Simulation summary

Compound	Case	Method	Remark	ΔE_elec of reaction [eV]	ΔG_rxn (200 °C, each gas at 1 bar) [eV]	ΔG_rxn (300 °C, each gas at 1 bar) [eV]	ΔG_rxn (400 °C, each gas at 1 bar) [eV]
reaction Ru(cymene)(chd)(g) + 5 HCHO(g) → Ru(s) + 8 C2H2(g) + 5 CO(g) + 8 H2(g)	chd: 1,3-cyclohexadiene, cymene: p-cymene	r²SCAN+rVV10//rev-vdW-DF2	this method missed its lab check, putting depositions too far uphill	23.71	10.84	8.63	6.40
the reaction IrF6(g) + 3 H2(g) → Ir(s) + 6 HF(g)	-	r²SCAN+rVV10//rev-vdW-DF2	this method missed its lab check, putting depositions too far uphill	-5.90	-7.11	-7.44	-7.76
reaction Co(acac)3(g) + 2 SiH2Cl2(g) → CoSi2(s) + 2 CH3CCH(g) + 3 CH2CO(g) + 3 CO(g) + 7/2 H2(g) + 4 HCl(g)	acac: acetylacetonate	rev-vdW-DF2	this method missed its lab check, putting depositions too far uphill	14.93	4.38	2.50	0.62
reaction Ti(CH3CH(CH3)O)4(g) + 3 Al(CH3CH(CH2)CH3)3(g) → Al3Ti(s) + 9 CH3C(CH2)CH3(g) + 4 CH3C(CH3)O(g) + 13/2 H2(g)	-	RPBE//rev-vdW-DF2	this method missed its lab check, putting depositions too far uphill	8.52	-4.50	-6.80	-9.10
the reaction Rh(acac)(CO)2(g) + 5 O2(g) → Rh(s) + 7 CO2(g) + 7/2 H2(g)	acac: acetylacetonate	optB88-vdW//rev-vdW-DF2	this method missed its lab check, putting depositions too far uphill	-20.10	-22.98	-23.47	-23.97
reaction Mo((CH3)3CN)2(N(CH3)2)2(g) + Zn(C2H5)2(g) → Mo(s) + Zn(g) + 2 CH3C(CH2)CH3(g) + 2 C2H4(g) + 4 HCN(g) + 6 H2(g)	-	RPBE//rev-vdW-DF2	this method missed its lab check, putting depositions too far uphill	8.98	-1.41	-3.21	-5.02
RuH₂(PF₃)₄/SiH₃Cl process 2 RuH₂(PF₃)₄ (gas) + 6 SiH₃Cl (gas) -> Ru₂Si₃ (solid) + 8 PF₃ (gas) + 3 SiCl₂ (gas) + 11 H₂ (gas)	-	RPBE//rev-vdW-DF2	this method missed its lab check, putting depositions too far uphill	4.19	-5.78	-7.64	-9.50
reaction 2 CoCp(CO)2(g) + 1/2 Si2Cl6(g) + 5/2 H2(g) → Co2Si(s) + 2 CpH(g) + 4 CO(g) + 3 HCl(g)	-	r²SCAN+rVV10//rev-vdW-DF2	this method missed its lab check, putting depositions too far uphill	4.59	1.57	0.97	0.38
reaction 1/2 [CoCl2]2(g) + 3 Si2Cl6(g) → CoSi(s) + 5 SiCl4(g)	-	RPBE//rev-vdW-DF2	this method missed its lab check, putting depositions too far uphill	-3.22	-3.78	-3.88	-3.97
reaction Cu(hfac)(vtms)(g) + 3 [Al(CH3)2Cl]2(g) → CuAl2(s) + Al(hfac)(CH3)2(g) + 3 Al(CH3)Cl2(g) + vtms(g) + 7/3 CH3CCH(g) + 35/6 H2(g)	hfac: hexafluoroacetylacetonate, vtms: vinyltrimethylsilane, SiC5H12	RPBE//rev-vdW-DF2	this method missed its lab check, putting depositions too far uphill	7.77	0.74	-0.47	-1.68
reaction Ni(CO)₄(g) + 2 SiH₂I₂(g) → NiSi₂(s) + 4 CO(g) + 2 H₂(g) + 2 I2(g), per Ni(CO)₄ consumed	-	rev-vdW-DF2	this method missed its lab check, putting depositions too far uphill	4.12	0.97	0.38	-0.21
reaction 2 Ni(tmeda)Cl2(g) + 4 Si2Cl6(g) → Ni2Si(s) + 2 tmeda(g) + 7 SiCl4(g)	tmeda: tetramethylethylenediamine	rev-vdW-DF2	this method missed its lab check, putting depositions too far uphill	-3.64	-5.92	-6.32	-6.71